## gas-phase reaction InMeF2 → InF2 + Me
a collision-limit estimate on ωB97M-V//PBE0-D3(BJ) results
remark: not checked against measurements
log10 of an upper bound on the high-pressure rate constant in s⁻¹ (200 °C): -12.2
log10 of an upper bound on the high-pressure rate constant in s⁻¹ (300 °C): -6.9
log10 of an upper bound on the high-pressure rate constant in s⁻¹ (400 °C): -3.3

## the gas-phase reaction SiF3(Me-amd) → SiF3 + Me-amd, Me-amd: N,N'-dimethylacetamidinato
a collision-limit estimate on CCSD(T)//PBE0-D3(BJ) results
remark: not checked against measurements; the program warned about an electronic state
log10 of an upper bound on the high-pressure rate constant in s⁻¹ (200 °C): -30.6
log10 of an upper bound on the high-pressure rate constant in s⁻¹ (300 °C): -21.8
log10 of an upper bound on the high-pressure rate constant in s⁻¹ (400 °C): -15.6

## gas-phase reaction HfCpMe3 → HfCpMe2 + Me
a collision-limit estimate on r²SCAN-D4//PBE0-D3(BJ) results
remark: not checked against measurements
log10 of an upper bound on the high-pressure rate constant in s⁻¹ (200 °C): -15.8
log10 of an upper bound on the high-pressure rate constant in s⁻¹ (300 °C): -9.9
log10 of an upper bound on the high-pressure rate constant in s⁻¹ (400 °C): -5.8

## gas-phase reaction YCl3(py) → YCl3 + pyridine, py: pyridine
a collision-limit estimate on ωB97M-V//PBE0-D3(BJ) results
remark: not checked against measurements
log10 of an upper bound on the high-pressure rate constant in s⁻¹ (200 °C): 0.7

## gas-phase reaction [Sr(OEt)2]2 → 2 Sr(OEt)2
a collision-limit estimate on ωB97M-V//PBE0-D3(BJ) results
remark: not checked against measurements
log10 of an upper bound on the high-pressure rate constant in s⁻¹ (200 °C): -7.1
log10 of an upper bound on the high-pressure rate constant in s⁻¹ (300 °C): -2.3
log10 of an upper bound on the high-pressure rate constant in s⁻¹ (400 °C): 1.0

## gas-phase reaction GaMe2(CF3) → GaMe2 + CF3
a collision-limit estimate on ωB97M(2)//PBE0-D3(BJ) results
remark: not checked against measurements
log10 of an upper bound on the high-pressure rate constant in s⁻¹ (200 °C): -17.3
log10 of an upper bound on the high-pressure rate constant in s⁻¹ (300 °C): -11.1
log10 of an upper bound on the high-pressure rate constant in s⁻¹ (400 °C): -6.7

## the gas-phase reaction Hf(NHtBu)(OMe)3 → Hf(OMe)3 + NHtBu
a collision-limit estimate on ωB97M-V//PBE0-D3(BJ) results
remark: not checked against measurements
log10 of an upper bound on the high-pressure rate constant in s⁻¹ (200 °C): -24.9
log10 of an upper bound on the high-pressure rate constant in s⁻¹ (300 °C): -16.9
log10 of an upper bound on the high-pressure rate constant in s⁻¹ (400 °C): -11.3

## gas-phase reaction Lu(OMe)3 → Lu(OMe)2 + OMe
a collision-limit estimate on ωB97M-V//PBE0-D3(BJ) results
remark: not checked against measurements
log10 of an upper bound on the high-pressure rate constant in s⁻¹ (200 °C): -30.4
log10 of an upper bound on the high-pressure rate constant in s⁻¹ (300 °C): -21.8
log10 of an upper bound on the high-pressure rate constant in s⁻¹ (400 °C): -15.8